First-principles data

r2SCAN+rVV10 predicts that the ligand transfer F* + SiCl3(CH3) → Cl* + SiFCl2(CH3), which hands Cl to a top Si atom (originally bonded to 3 N and 1 F) on β-Si3N4(0001) with F and NH coverages of 6.0 and 6.0 nm⁻², respectively (1.50 nm² surface cell) has an equilibrium length of the newly formed Cl-Si bond in the optimized product structure of 2.07 angstrom.
RPBE on r2SCAN+rVV10 geometries predicts that a capacitor stack at 0 V (film: wurtzite ZnO (0001), both electrodes: Zr (0001)) (8 cation planes, hcp Zr clamped to the film's in-plane lattice parameter, single-domain film) (remark: the same calculation in HSE06 missed its lab check; an interface reacted; sensitive to the k-mesh; a band edge is near the Fermi level in r2SCAN+rVV10, so carriers may spill into the film) has a conduction-band offset from the electrode Fermi level (P away from the interface) of -0.29 eV, an electron barrier height for polarization directed toward the interface of -0.36 eV, an EF − EV at the interface that the polarisation points away from of 1.21 eV and a hole injection barrier at the electrode to which the polarization points of 1.28 eV.
r2SCAN-D4//ωB97X-D3(BJ) gives the gas-phase dissociative electron attachment e⁻ + SeH(NHtBu) → Se(NHtBu)⁻ + H (remark: not checked against measurements) a thermodynamic threshold (T = 0 K) of 1.33 eV.
hybrid DFT (HSE06) gives Fe on Ga's site with added H near the interface of Si3N4 on the polar faces of GaN (3.2 Å into the GaN from interface 1, the Ga face, (0001), of GaN against Si3N4) (remark: one site in one model; one charge is only metastable; its depth differs with its charge; not checked against measurements) an ε(0/-1) − E_VBM, GaN of 3.87 eV.
hybrid DFT (HSE06) gives interstitial Li adjacent to a substitutional Ga impurity at the Si site (Li_i–Ga_Si) in alpha-quartz SiO2 (charge-state-specific ground-state geometry) (remark: not checked against measurements) a ΔV_rel (q = +1, EF = EV) of 13.3 Å^3 and a relaxation volume in charge state +1 with the Fermi level at the conduction band minimum of 30.1 Å^3.
rev-vdW-DF2 gives the band of the bend of OH bonded to two Al and Hf (the higher in wavenumber of 2 such; one mode per cell) at the reacting site after the step O-H* + O-Hf(OH)3* → (O)2Hf(OH)2* + H2O (earlier: HfCl4 binds at O-H and loses Cl as HCl, then H2O replaces the grafted group's Cl with OH, releasing HCl (three times)) on hydroxylated alpha-Al2O3 (0001) carrying 15.3 × 10¹⁴ bridging OH/cm² (cell area 1.4 nm²) (remark: such values missed their lab check in r2SCAN+rVV10; the product may have lower forms) a harmonic normal-mode frequency of 1042 cm⁻¹.
r2SCAN+rVV10//rev-vdW-DF2 predicts that SiH2I2* on Ni/Si-terminated NiSi(111) bearing 1.9 pre-adsorbed N,N′-dimethylacetamidinate (Me-amd) ligands per nm² (1.54 nm² cell, Me-amd: N,N'-dimethylacetamidinate) (remark: the same calculation in rev-vdW-DF2 missed its lab check on clean surfaces; a pose with a barely broken bond is lower; an adsorbed state may be short-lived; it may split as it lands; the search may have missed a lower arrangement of the layer) has an adsorption energy ΔE_ads (exothermic negative) of -0.65 eV.
r2SCAN+rVV10//rev-vdW-DF2 gives the reaction Hf(NH)Cl2* → Hf(HCl)NCl* on Hf/N-terminated HfN(100) (remark: the same calculation in rev-vdW-DF2 missed its lab check) an activation barrier relative to the adsorbed reactant of 3.36 eV.
r2SCAN with a full core hole predicts that an O atom (neighbours Ga at 1.86 Å (which has 4 O), Ga at 1.99 Å (4 O), In at 2.09 Å (6 O)) in amorphous In-Ga oxide (In:Ga = 1:5) (defect-free, quenched sample 3, 1 eV broadening, energy scale calibrated to ZnO's measured peak) (remark: not checked against measurements; a learned potential made the glass) has a cross section at the 1st of 3 maxima in the O K-edge NEXAFS spectrum of 1.02 Mb, a maximum cross-section σ_max of O K-edge absorption peak 2 of 3 of 0.79 Mb and an O K-edge XANES peak cross-section (peak 3 of 3) of 0.69 Mb.
PBE0-D3(BJ)/SMD//B3LYP-D4 with 12 explicit outer waters gives the displacement of one H2O from [Ag(C3H4N2)(OH)] by C3H3N2⁻ to yield [Ag(C3H3N2)2]⁻ in water (ligand, in any protonation state: imidazole) (remark: the same calculation in ωB97M-V/SMD missed its lab check; the method's mean absolute error on like measurements is 3.3 log units) a log K for binding at 25 °C of 5.2.
ωB97M-V/C-PCM//B3LYP-D4 predicts that the aqueous cleavage of the Si-O bond of Si(OH)3-OB(OH)3⁻ (a cluster model of borosilicate glass) by water (helped by NH3) (explicit solvation by 3 further H2O, 1 mol dm⁻³ etchant, by an associative mechanism) (remark: this method missed its lab check) has a Gibbs energy of activation at 25 °C taken as the largest increase from the reactants or any preceding minimum of 68.1 kJ/mol and a decadic logarithm of the Eyring–Polanyi rate per bond in s⁻¹ at 25 °C with etchant at 1 mol dm⁻³ of 0.9.
G0W0@ωB97X-D3(BJ)//ωB97X-D3(BJ) predicts that gaseous Pd(NH2)(hfac) (name: amido(hexafluoroacetylacetonato)palladium) (remark: not checked against measurements) has a BE of occupied level 25 (levels counted from the highest, degeneracies grouped) of 23.9 eV, a BE of occupied level 26 (levels counted from the highest, degeneracies grouped) of 24.8 eV, a BE of occupied level 27 (levels counted from the highest, degeneracies grouped) of 25.8 eV, a BE of occupied level 28 (levels counted from the highest, degeneracies grouped) of 26.3 eV, a BE of occupied level 29 (levels counted from the highest, degeneracies grouped) of 33.0 eV and a BE of occupied level 30 (levels counted from the highest, degeneracies grouped) of 38.4 eV.
harmonic transition-state theory on rev-vdW-DF2 predicts that the reaction Al(CH3)2Cl* → Al(CH3)2* + Cl* on Al-terminated Al3Ti(110) precovered with 3.6 CH3CH(CH3)O per nm² (surface cell area 1.4 nm²) (remark: this method missed its lab check on clean surfaces' barriers; the layer rearranges into a higher form than its reference, and a lower one may exist; an adsorbed state may be short-lived; the saddle has no imaginary mode on a rigid slab; may be too fast, as any rise to the separated fragments isn't counted) has a log10 of the rate constant of the forward reaction in s⁻¹ at 200 °C of 6.6, a log10 of the rate constant of the forward reaction in s⁻¹ at 300 °C of 7.6 and a log10 of the rate constant of the forward reaction in s⁻¹ at 400 °C of 8.2.
rev-vdW-DF2 gives RuCl2(CO)3(ads) → RuCl2(CO)2(ads) + CO(ads) on Cl-covered Ru(0001), initial Cl coverage 3.9 atoms nm⁻² (surface cell area 1.02 nm²) (remark: this method missed its lab check on clean surfaces' barriers; the saddle has no imaginary mode on a rigid slab; the layer rearranges into a higher form than its reference, and a lower one may exist; any barrier to entering the layer is left out) a saddle-point energy with respect to the gaseous reactant of -3.86 eV.
PBE0-D3(BJ)/SMD//B3LYP-D4 gives aqueous H2O2 oxidation of Si–H in Si(SiH3)3-H with HF present, a cluster model of Si (concerted oxidation pathway, 3 extra explicit waters, 1 mol L⁻¹ pre-associated etchant) (remark: this method missed its lab check) a Gibbs energy of activation at 25 °C taken as the largest increase from the reactants or any preceding minimum of 131.3 kJ/mol and a log10 k (Eyring, per bond, k in s⁻¹, 25 °C, 1 M preassociated etchant) of -10.2.
r2SCAN+rVV10//rev-vdW-DF2 gives Zn(C2H5)2 adsorbed on the (111) surface of Rh precovered with 2.5 Me-amd per nm² (1.57 nm² cell, Me-amd: N,N'-dimethylacetamidinate) (remark: the same calculation in rev-vdW-DF2 missed its lab check on clean surfaces; it may split as it lands; the slab's lower magnetic state isn't used) an adsorption energy ΔE_ads (exothermic negative) of -1.32 eV.
PBEsol ΔSCF on r2SCAN+rVV10 geometries predicts that a C atom (in C5H7O2; bonded to O and 2 C; one of 2 alike) of reacted acetylacetone (enol) (split into C5H7O2 (on Zr) and H (on O)) on clean monoclinic ZrO2(-111) surface (at a coverage of 0.75/nm²) (remark: not checked against measurements; other products may be lower) has a ΔEB(C 1s) relative to C bonded to O and 2 C in the free Hacac molecule, C–O 1.25 Å, C–C 1.43–1.50 Å of -0.75 eV.
transition-state theory on RPBE with r2SCAN+rVV10's prefactor gives an isolated Cl adatom on Re(0001) (remark: the same calculation in r2SCAN+rVV10 missed its lab check on barriers) a rate constant k_hop(25 °C) per path, easiest direction of 3e+09 s⁻¹, a rate constant k_hop(100 °C) per path, easiest direction of 1.3e+10 s⁻¹, a rate constant k_hop(250 °C) per path, easiest direction of 7.3e+10 s⁻¹ and a rate constant k_hop(400 °C) per path, easiest direction of 1.9e+11 s⁻¹.
HSE06 on r2SCAN geometries predicts that BAs (F-43m) with 3.12% of the B atoms replaced by Si (1.1×10²¹ cm⁻³) (periodic dopants in the neutral charge state, lattice vectors of the r2SCAN-relaxed undoped host, spin-orbit effects omitted) (remark: not checked against measurements) has an impurity potential seen by electrons 0.01 eV from EC at a crystal momentum transfer of 0.66 Å⁻¹ (rms matrix element × V_cell) of 18 eV Å³.
HSE06 on r2SCAN geometries predicts that an In atom (bonded to 5 O and 1 H; to 6 O without the defect; 2.00 Å from the defect) at interstitial H (charge -1; as H on metal; nearest metals In at 1.9 Å, In at 2.0 Å, Zn at 2.7 Å, Ga at 2.9 Å and In at 3.4 Å) in amorphous In-Ga-Zn oxide (In:Ga:Zn = 3:1:1) (remark: such values missed their lab check, which had only other elements; a learned potential made the glass; usually not the lowest form at this charge) has a ¹¹⁵In nuclear quadrupole coupling constant (C_Q) of 197 MHz.
HSE06-D3(BJ)//r2SCAN+rVV10 predicts that the reaction GeH4(g) → GeH3* + H* (dissociative adsorption; GeH3 goes to the In rest atom and H to the In adatom) at an adatom and the nearest rest atom (bare In and bare In) on InN (0001) surface, 2×2, In adatoms, otherwise adsorbate-free (1.30 nm² surface cell) (remark: r2SCAN+rVV10 missed its lab check on barriers; its electronic state is in doubt; the path was followed in a higher electronic state) has a reverse barrier of 1.65 eV.
optB88-vdW//rev-vdW-DF2 predicts that the reaction Ru(Me-amd)2(CO)2* + H* → Ru(Me-amd)(CO)2* + HMe-amd* on Ru/Si-terminated CsCl-type RuSi(110) (HMe-amd: N,N'-dimethylacetamidine, Me-amd: N,N'-dimethylacetamidinate) (remark: the same calculation in rev-vdW-DF2 missed its lab check; the saddle is only one stage's, and another may be higher; the barrier may be far too high, as the path may not begin at the reactant's lowest pose; DFT didn't follow the whole path) has an energy barrier measured from the isolated adsorbed reactants of 0.66 eV.
hybrid DFT (HSE06) gives polar orthorhombic (Pca21) ZrO2 with Y on 3.12% of the cation sites and H on 1.56% of the anion sites (stress-free, one quasi-random Zr31YO63H cell, single domain, axis 1 the long one and 3 along the polarization as counted from fluorite) (remark: not checked against measurements) a piezoelectric coefficient e33 of -1.33 C m⁻², a piezoelectric coefficient e31 of -1.88 C m⁻², a piezoelectric coefficient e32 of -1.74 C m⁻², a piezoelectric coefficient e15 of -0.30 C m⁻² and a piezoelectric coefficient e24 of 0.62 C m⁻².
RPBE predicts that Nb4 cluster adsorbed on the bare theta-TaN(0001) surface with Ta termination (before reaction with the surface) (remark: the same calculation in r2SCAN+rVV10 missed its lab check) has an energy change on going from the flat-lying to the heaped or upright form of 1.09 eV.